r2SCAN+rVV10 predicts that a surface O atom (bonded to 2 Hf, and to Ti of the adsorbate; 0.2 Å above the adsorbate-free surface's top heavy atom) beside reacted TiI4 (split into I3Ti (on Hf and O) and I (on Hf)) on bare monoclinic HfO2(-111) (coverage 0.76 per nm²) (remark: other products may be lower) has a minimum bond distance r_min(O–Hf) of 2.22 angstrom, a max. O-Hf bond distance of 2.24 angstrom and an oxygen–titanium bond distance to the adsorbate of 1.76 angstrom.